DFT results

crystal & symmetry & functional & enthalpy of formation [eV per atom] \\
\hline
Cs3NaCd2F9 & P-3m1, #164 & r²SCAN & -2.6 \\